First-principles data

Within rev-vdW-DF2, hexagonal RbSrAu$_{10}$ intermetallic [P6/mmm] (remark: doubtful: it includes the strain energy of another functional's geometry) is found to have an alloy formation enthalpy from the P6/mmm parent compounds RbAu$_{5}$ and SrAu$_{5}$ of 6.910 meV per atom.